Calculated properties

## WMoS2Te2 in Pm, arsenic incorporated on the sulfur sublattice (As_S) (site 4 of 4), 12.5% As doping
PBE+D3(BJ) results
remark: doubtful: the average over energy may be far from the value at the Fermi level itself, and can even change the other way
DOS within ~0.4 eV of E_F: 0.322 states/eV per atom